compound & case & method & remark & total magnetic moment per cell [μ_B] & largest single-site spin moment (m_max) [μ_B] \\
\hline
wolframite-type nickel(II) molybdate & Se dopant on a Ni site, 1 in 4 & PBEsol & not the ground state & 4 & 1.290 \\